First-principles data

| Crystal | Symmetry | Method | Result |
|---|---|---|---|
| MgCd3S2Se2 | R-3m | r2SCAN | computed band-gap energy 0.49 eV |
| TiNbV2N4 | P3m1 | PBEsol+DMFT | largest long-lived d-shell local moment in the paramagnetic state 0.314 μ_B; max. instantaneous d moment 1.810 μ_B; QP mass enhancement 1.330 |